formula & symmetry & case & method & result & measured \\
\hline
V$_{2}$ZnC MAX phase (0001) surface & - & - & the study of adsorption in the RPA (on RPBE's orbitals and structures) & ΔE$_{RPA}$(top − best non-top site) for CO 0.35 eV & - \\
monoclinic Bi$_{11}$SnF$_{36}$ & C2, #5 & - & r2SCAN0 & calculated direct gap E$_{g}$^dir 5.46 eV; mass density 8.40 g/cm3; formation energy ΔE$_{cp}$ relative to the most competing phases 42 meV/atom & - \\
trigonal Hf$_{2}$N$_{2}$S & P-3m1, #164 & - & r²SCAN & modulus of rigidity (G) 88 GPa; modulus of elasticity in tension 227 GPa & - \\
ScTi2N2 & Immm & (105) surface & r²SCAN & surface energy σ 1.84 J/m2 & - \\
rhombohedral AlGeSe$_{3}$ & R-3, #148 & - & r2SCAN+D4 & net magnetization 0.00 μB/atom & - \\
monoclinic Ga$_{2}$GeS$_{4}$ & C2/m, #12 & - & HSE06 with spin-orbit coupling where it matters, averaged at 300 K, over all directions & average effective mass of holes with the HSE06 hybrid functional 0.31 m0 & - \\
cubic ordered GaAs$_{0.25}$P$_{0.75}$ & P-43m, #215 & - & evGW0 from r2SCAN & lowest direct quasiparticle bandgap at the evGW₀ level 2.15 eV & - \\
monoclinic Li$_{2}$AgF$_{4}$ & P2$_{1}$/c, #14 & - & HSE & calculated bandgap energy 2.89 eV & - \\
orthorhombic CaBiVO$_{5}$ (001) surface & Pbca, #61 & - & r2SCAN+U & anion-site hydrogen adsorption energy ΔE$_{ads}$ -0.10 eV & - \\
Ga11Si36C36BiN12 & Cm & - & r²SCAN & mass density 4.20 g/cm3; formation energy ΔE$_{cp}$ relative to the most competing phases 107 meV/atom; E$_{coh}$ 5.89 eV atom⁻¹ & - \\
orthorhombic Bi$_{3}$GeSe$_{6}$ & Cmc2$_{1}$, #36 & - & r2SCAN+rVV10 & average volume per atom 28.3 Å^3/atom & - \\
cubic Ti$_{7}$MoN$_{8}$ & Fm-3m, #225 & - & r2SCAN+rVV10 & ΔH$_{f}$ -1.82 eV atom⁻¹ & - \\
NaSr3TaO6 & R-3c & - & r²SCAN & bulk modulus 102 GPa & - \\
SiS2 & P21/c & - & r2SCAN+rVV10 & mass density 2.23 g/cm3; formation energy ΔE$_{cp}$ relative to the most competing phases -460 meV/atom; E$_{coh}$ 4.41 eV atom⁻¹ & SiS2 (Ibam): cohesive energy 4.21 eV per atom (heats of formation); SiS2 (orthorhombic, Ibam): density 2.04 g/cm³ \\
Ga16Ge8TeS7 & I-4 & - & r2SCANh & ΔH$_{f}$ -0.37 eV atom⁻¹ & - \\
NaCl-type tungsten mononitride & - & without spin polarization & r²SCAN & calculated bandgap energy 0.00 eV & - \\